First-principles data

formula	symmetry	theory	electronic DOS in a window of about ±0.4 eV centered on the Fermi energy [states/eV per atom]
monoclinic Pd2Te3	C2/m	OFR2	0.422